Calculated properties

We ran B3LYP on zinc-blende CuBr (at 1.5 GPa) and found that its calculated band gap is 1.92 eV. Experiment gives CuBr (cubic, F-43m) at ambient pressure a band gap of 2.94 eV (293 K).

When BaTe3 [P-421m, #113] (on the lattice of BaSe3) is calculated with LDA (remark: doubtful: the cells may differ in a second way, such as a distortion that only some of them made, so their differences needn't come from the stated change), the calculated band gap is 0.00 eV.

We ran PBEsol on rock-salt ZrC (at 4 GPa) and found that its calculated band gap is 0.00 eV.

When GeP3 [R-3m, #166] is calculated with PBEsol, the calculated band gap is 0.00 eV.